Calculated properties

NH3* + O* -> NH2* + OH* on Ni/Si-terminated NiSi (111) by optB88-vdW//rev-vdW-DF2 (remark: not checked against measurements) => ΔEr (each adsorbed species calculated separately) -0.01 eV
low-density non-crystalline InGaZnO4 (mass density 5.24 g/cm³), Ga atom (bonded to 4 O; 3.41 Å from the defect) at an O vacancy holding one H (charge -1; as H on metal; the missing O was bonded to 1 In and 2 Zn; nearest metals Zn at 1.9 Å, In at 2.4 Å, Zn at 2.8 Å, Ga at 3.2 Å and Ga at 3.4 Å) by LAK on r2SCAN geometries (remark: such values missed their lab check; a learned potential made the glass; metals trap two of the electrons, and in HSE06 such forms are almost never as stable as charge +1; the sign means little, as η is near 1) => C_Q(⁷¹Ga) 12.6 MHz